We ran revPBE+D3(BJ) on coloradoite (mercuric telluride) (+1.6% strain applied along the [001] axis) and found that its lowest zone-centre optic mode frequency (negative when imaginary) is 113.9 1/cm. We ran PBEsol on chalcopyrite magnesium silicon nitride (+3% strain applied along the [110] axis) and found that its lowest zone-centre optic mode frequency (negative when imaginary) is 272.1 1/cm. We ran LDA on cubic Zr$_{4}$CoIr$_{3}$Sb$_{4}$ [P$\bar{4}$3m] and found that its lowest zone-centre optic mode frequency (negative when imaginary) is 102.3 1/cm. When orthorhombic InBAsSb [Pmm2] is calculated with LDA, the lowest zone-centre optic mode frequency (negative when imaginary) is 44.23 1/cm. We ran RPBE+D3 on Al2AsSb [P-4m2] (on the lattice of Ga2AsSb) and found that its lowest zone-centre optic mode frequency (negative when imaginary) is 78.96 1/cm. We ran r2SCAN on anatase TiO2 [I41/amd] and found that its lowest zone-centre optic mode frequency (negative when imaginary) is 137.7 1/cm. As measured, unstrained LiNbO3 (R3c) has an electronic permittivity of 4.5 (single crystal, at 1060 nm, square of refractive index at 1.06 um) and a size of the birefringence of 0.0898 (single crystal, at 650 nm). As measured, unstrained LiNbO3 (trigonal, R3c) has a refractive index of 2.286 (at 633 nm). We ran PBEsol on ferroelectric LN (+1.6% strain applied along the [0001] axis) and found that its lowest zone-centre optic mode frequency (negative when imaginary) is 149.3 1/cm, its mean electronic dielectric constant ε$_{∞}$ is 5.430, its directionally averaged long-wavelength refractive index is 2.330 and its optical anisotropy Δn (n$_{e}$ − n$_{o}$) is -0.026. We ran PBE on tetragonal Sr$_{2}$ZrNbO$_{6}$ [P4/mmm] and found that its lowest zone-centre optic mode frequency (negative when imaginary) is -133.5 1/cm. We ran PBEsol on Cr3Ge2 [P-6m2] and found that its lowest zone-centre optic mode frequency (negative when imaginary) is 106.3 1/cm. We ran PBE+D3 on wurtzite lithium fluoride and found that its lowest zone-centre optic mode frequency (negative when imaginary) is 143.7 1/cm. When orthorhombic PdSeS [Pca2$_{1}$] is calculated with rVV10, the lowest zone-centre optic mode frequency (negative when imaginary) is 27.13 1/cm. When BAlP2 [P-4m2] (+3% shear strain between [110] and [001]) is calculated with PBEsol, the lowest zone-centre optic mode frequency (negative when imaginary) is 178.0 1/cm. We ran WC on γ-titanium monohydride [P4$_{2}$/mmc] and found that its lowest zone-centre optic mode frequency (negative when imaginary) is 206.0 1/cm. We ran PBE on tetragonal HgZnSb [P4/nmm] (keeping the NaZnSb lattice) and found that its lowest zone-centre optic mode frequency (negative when imaginary) is -45.92 1/cm. We ran SevenNet-l3i5 (machine-learned potential) on rhombohedral ordered RuGe$_{0.2}$Si$_{0.8}$ [R$\bar{3}$m] and found that its lowest zone-centre optic mode frequency (negative when imaginary) is 93.74 1/cm. When monoclinic ordered Sc$_{0.875}$In$_{0.125}$N [C2/m] is calculated with PET-OMat-S (machine-learned potential), the lowest zone-centre optic mode frequency (negative when imaginary) is 113.2 1/cm. When trigonal B$_{3}$NPAs [P3m1] is calculated with PBE, the lowest zone-centre optic mode frequency (negative when imaginary) is 151.8 1/cm. When orthorhombic Pt$_{3}$Hg$_{3}$ZnSn [Pmm2] is calculated with PET-OMat-S (machine-learned potential), the lowest zone-centre optic mode frequency (negative when imaginary) is -43.19 1/cm. We ran PET-OMat-S (machine-learned potential) on hexagonal PdIrSi [P$\bar{6}$2m] and found that its lowest zone-centre optic mode frequency (negative when imaginary) is 51.06 1/cm. When tetragonal Au$_{2}$Mg [I4/mmm] is calculated with r2SCAN, the lowest zone-centre optic mode frequency (negative when imaginary) is 79.07 1/cm. In experiments on unstrained CaCl2 (Pnnm), the refractive index is 1.52 (at 589 nm, 298 K). We ran AM05 on cubic calcium chloride (CaCl$_{2}$) [Fm$\bar{3}$m] ((001)-plane biaxial strain: +1%) and found that its lowest zone-centre optic mode frequency (negative when imaginary) is 138.6 1/cm, its mean electronic dielectric constant ε$_{∞}$ is 3.131, its directionally averaged long-wavelength refractive index is 1.769 and its optical anisotropy Δn (n$_{e}$ − n$_{o}$) is -0.002. We ran r2SCAN on orthorhombic TaNbCN [Pmm2] ((010)-plane biaxial strain: +2.4%) and found that its lowest zone-centre optic mode frequency (negative when imaginary) is 148.9 1/cm. We ran r2SCAN on rhombohedral ordered Ge$_{0.25}$Si$_{0.75}$ [R3m] ((0001)-plane biaxial strain: +1%) and found that its lowest zone-centre optic mode frequency (negative when imaginary) is 101.0 1/cm. We ran PET-MAD-S 1.6 (machine-learned potential) on hexagonal Ti$_{2}$Al$_{3}$C$_{4}$ [P6$_{3}$/mmc] and found that its lowest zone-centre optic mode frequency (negative when imaginary) is 67.99 1/cm. We ran SevenNet-l3i5 (machine-learned potential) on OsIrGe [P4/nmm] and found that its lowest zone-centre optic mode frequency (negative when imaginary) is 42.34 1/cm. We ran PBEsol on MgCd [Fd-3m] and found that its lowest zone-centre optic mode frequency (negative when imaginary) is 92.89 1/cm. When MgCNi3 [Pm-3m] is calculated with r2SCAN, the lowest zone-centre optic mode frequency (negative when imaginary) is 133.1 1/cm. When a two-dimensional structure of ordered Sn$_{0.5}$Ge$_{0.5}$O$_{2}$ (+0.8% uniaxial strain along the shortest lattice vector) is calculated with rigid-ion Morse (force field), the lowest zone-centre optic mode frequency (negative when imaginary) is 123.2 1/cm. We ran PBEsol on trigonal Cs$_{2}$PtC$_{2}$ [P$\bar{3}$m1] (+3% strain applied along the [0001] axis) and found that its lowest zone-centre optic mode frequency (negative when imaginary) is 28.19 1/cm, its mean electronic dielectric constant ε$_{∞}$ is 6.161 and its directionally averaged long-wavelength refractive index is 2.482. We ran r2SCAN on tetragonal ThRh$_{2}$Si$_{2}$ [I4/mmm] and found that its lowest zone-centre optic mode frequency (negative when imaginary) is 114.0 1/cm. When rhombohedral Mg$_{6}$S$_{4}$TeSe [R3] is calculated with MACE-MPA-0 (machine-learned potential), the lowest zone-centre optic mode frequency (negative when imaginary) is 53.53 1/cm. We ran MACE-MPA-0+D3(BJ) (machine-learned potential) on KYZr2O6 [Amm2] and found that its lowest zone-centre optic mode frequency (negative when imaginary) is -67.97 1/cm.